Computed values

Calculations on an O vacancy with added F near the interface of SiO2 on the polar faces of 4H-SiC (5.0 Å into the amorphous SiO2 from interface 1, the Si face, (0001), of 4H-SiC against SiO2) with r2SCAN meta-GGA (remark: one site in one model; not checked against measurements) yield a binding energy (positive if bound) relative to interstitial F 3.2 Å into the amorphous SiO2 (Fermi level at the VBM of 4H-SiC) of 5.51 eV, a binding energy (positive if bound) relative to interstitial F 3.2 Å into the amorphous SiO2 (Fermi level at mid-gap of 4H-SiC) of 2.90 eV and a binding energy (positive if bound) relative to interstitial F 3.2 Å into the amorphous SiO2 (Fermi level at the CBM of 4H-SiC) of 1.04 eV.